Simulation summary

crystal & symmetry & case & theory & Seebeck coefficient at 600 K and an electron concentration of 10¹⁹ cm⁻³ in the constant relaxation time approximation [uV/K] & electron conductivity effective mass at 600 K and a carrier concentration of 10¹⁹ cm⁻³ [m_e] & complexity factor at 600 K under 10¹⁹ cm⁻³ electron doping & (S²σ)_max for electron doping (CRTA, τ = 10 fs, T = 600 K) [μW/(cm K²)] & maximum n-type power factor along the best axis at 600 K (τ = 10 fs) [μW/(cm K²)] & n-type PF_best/PF_worst at 600 K and the optimal doping for the best axis \\
\hline
CdZn3Sb8 & P21 & temperature: 600, bands: hse06, doping: 19 & Boltzmann transport at a constant relaxation time (r2SCAN's bands fitted to HSE06's, with spin-orbit coupling) & -457 & 0.67 & 4.2 & 33.9 & 47.4 & 5.0 \\
ZnSb$_2$ & No. 92 & temperature: 600, bands: hse06, doping: 19 & Boltzmann transport at a constant relaxation time (r2SCAN's bands fitted to HSE06's, with spin-orbit coupling) & -451 & 0.65 & 4.1 & 33.3 & 44.5 & 4.0 \\